compound, space group, system, theory, remark, result
(100)-oriented MoVTi2N2 surface, Imm2, 8.0 Å film, r2SCAN, -, surface energy 2.00 J/m²
Fe4MoHf, P63mc, -, PBEsol, doubtful, density of states within about 0.4 eV of the Fermi level 1.284 states/eV per atom; spin polarisation near the Fermi level 3.12 %; largest spin moment on one atom 1.113 μB
Ga2InAsSb2, P3m1, "Sn_{Ga} (next to 3 As and 1 Sb), 1 in 8", LDA, -, density of states within about 0.4 eV of the Fermi level 0.133 states/eV per atom
(11-20)-oriented Ag2BaS2 surface, P-3m1, 4.4 Å film, HSE06@PBE, -, ionization potential 4.71 eV
(010)-oriented GaCa4LiAs4 surface, Cm, 8.5 Å film, HSE06@PBE, -, ionization potential 4.14 eV
SnSi3C2Ge2, R3m, -, PBE+D3, -, density of states within about 0.4 eV of the Fermi level 0.135 states/eV per atom
Sn2GeC, P-4m2, -, PBE, -, volume 22.7 Å³ per atom
(110)-oriented SnPd2Li surface, Fm-3m, 4.5 Å film, r2SCAN, doubtful, density of states within about 0.2 eV of the Fermi level 0.410 states/eV per atom